Formula, Space group, Theory, Remark, Mixing energy relative to Sc2S3 and Sc2Se3 in the Fddd structure [meV/atom]
Sc8Se7S5, C2, rev-vdW-DF2, doubtful: it includes the strain energy of another functional's geometry, 6.991